{"compound": "conversion of one adsorbed H₂O₂ to 2 adsorbed OH species on the rhodium (111) surface precovered by PF₃ at an areal density of 3.0 per nm²", "system": "surface cell area 1.01 nm²", "method": "r²SCAN+rVV10//rev-vdW-DF2", "remark": "the same calculation in rev-vdW-DF2 missed its lab check on clean surfaces' barriers; the slab's lower magnetic state isn't used", "intrinsic activation energy of the surface step, from the adsorbed reactant [eV]": 0.10, "E_a of the reverse step, with the products adsorbed apart as the reference [eV]": 3.25}
{"compound": "CH₃OH* → CH₂OH* + H* on Ru(0001) at a precoverage of 1.3 COD per nm²", "system": "1.59 nm² cell, cod: 1,5-cyclooctadiene", "method": "optB88-vdW//rev-vdW-DF2", "remark": "the same calculation in rev-vdW-DF2 missed its lab check on clean surfaces' barriers", "intrinsic activation energy of the surface step, from the adsorbed reactant [eV]": 0.94, "E_a of the reverse step, with the products adsorbed apart as the reference [eV]": 0.99}